Computed values

1. BaHf4N6 in Cmcm: HSE06 calculated Eg^dir 1.25 eV, calculated band gap including spin-orbit coupling 1.24 eV
2. La2RuZn in P21/m: r²SCAN density ρ 7.26 g/cc, E_compound − E_competing phases 68 meV/atom, atomization energy per atom 4.22 eV atom⁻¹, electronic DOS g(EF) 0.76 per eV per atom